{"compound": "cubic GaAuYLi", "space_group": "No. 216", "method": "LDA", "volume [Å³ per atom]": 17.3}
{"compound": "cubic Li7Ni", "space_group": "No. 225", "system": "on the lattice of NiAg7", "method": "PBEsol", "net moment [μB per atom]": 0.00}